trigonal ordered Ga₀.₈₇₅Al₀.₁₂₅As (P3m1) was studied in PW91 (remark: doubtful: it includes the strain energy of another functional's geometry), where its formation energy equals -0.35 eV/atom.
monoclinic TiV₃O₈ (P2/m) (at a pressure of 5 GPa) was studied in r²SCAN, where its calculated band gap equals 0.00 eV.
Within LDA, monoclinic Cu₂NCl (C2) is found to have a density of states within about 0.2 eV of the Fermi level of 0.414 states/eV per atom and a mean Fermi velocity of 3.738 10⁵ m/s.
TaNbN2 (P-6m2) (-3.6% biaxial strain in the (0001) plane) was studied in PBE, where its density of states within about 0.2 eV of the Fermi level equals 0.054 states/eV per atom, its energy relative to the unstrained cell equals 72.75 meV/atom and its mean in-plane stress, positive in tension equals -31.06 GPa.